Calculated properties

Within r2SCAN meta-GGA, an O atom (bonded to 1 In, 1 Ga and 1 Zn; 2.54 Å from the defect) at interstitial H (charge -1; as a hydroxyl; nearest metals Zn at 2.3 Å, Ga at 2.3 Å, In at 2.6 Å, In at 2.8 Å and In at 2.8 Å) in low-density non-crystalline InGaZnO4 (mass density 4.75 g/cm³) (remark: such values missed their lab check; a learned potential made the glass; it may ionize in a larger cell; metals trap two of the electrons, and in HSE06 such forms are almost never as stable as charge +1; includes a lasting rearrangement of the glass) is found to have a ¹⁷O quadrupole coupling constant (C_Q) of 5.00 MHz and an EFG tensor asymmetry of 0.41.